DFT results

We ran PET-MAD-S 1.6+D3(BJ) (machine-learned potential) on a sheet of ZrS2 (two layers, turned 180°, S over S) and found that its adhesion energy between the two layers is 0.235 J/m^2.
When an isolated sheet of AlInCdS$_4$ (two layers, turned 180°, S over a deeper S) is calculated with PBE+D3(BJ), the adhesion energy between the two layers is 0.281 J/m^2.
When an isolated sheet of Y$_2$Te$_2$Se (two layers, parallel, Te over Te) is calculated with revPBE+D3(BJ)-ATM, the adhesion energy between the two layers is 0.352 J/m^2.
We ran PBE+D3(BJ) on an isolated sheet of GaSe (two layers, parallel, Se over Se) and found that its adhesion energy between the two layers is 0.198 J/m^2.
When an isolated sheet of BiSbSe$_3$ (two layers, parallel, Se over Se) is calculated with LDA (remark: doubtful: it includes the strain energy of another functional's geometry), the adhesion energy between the two layers is 0.119 J/m^2.
When an isolated sheet of GaInS$_2$ (two layers, parallel, S over Ga) is calculated with PET-MAD-S 1.6+D3(BJ) (machine-learned potential), the adhesion energy between the two layers is 0.300 J/m^2.
When an isolated sheet of WS$_2$ (two layers, turned 180°, S over W) is calculated with PBE+D3(BJ), the adhesion energy between the two layers is 0.529 J/m^2.
We ran SevenNet-l3i5+D3(BJ) (machine-learned potential) on an isolated sheet of SnS$_2$ (two layers, parallel, S over Sn) and found that its adhesion energy between the two layers is 0.316 J/m^2.